With DFT-PBEsol, we obtain for the (11-20) surface plane of NaCs2Br3 [P-3m1, No. 164] (9.5 Å thick film) an ionization energy of 5.53 eV.
With DFT-PBEsol, we obtain for the (110) surface of CuAlTe2 [I-42d] (4.2 Å film) an ionization energy of 5.48 eV.